Calculated properties

Compound & Symmetry & Method & Result \\
\hline
cubic RhFe4W & F-43m & r²SCAN & interband ε2 (3 eV) 21; interband ε2 (5 eV) 11 \\
cubic AlCr4Ti & F-43m & r²SCAN & interband ε2 (3 eV) 21; interband ε2 (5 eV) 11 \\
monoclinic BiSc6P2S3 & C2/m & r²SCAN & interband ε2 (0.5 eV) 34; interband ε2 (0.75 eV) 24; interband ε2 (1 eV) 9.1; interband ε2 (1.25 eV) 6.3; interband ε2 (1.5 eV) 6.9; interband ε2 (2 eV) 7.7 \\
V4C & I41/amd & r²SCAN & interband ε2 (0.5 eV) 75; interband ε2 (0.75 eV) 51; interband ε2 (1 eV) 42; interband ε2 (1.25 eV) 37; interband ε2 (1.5 eV) 39; interband ε2 (2 eV) 30 \\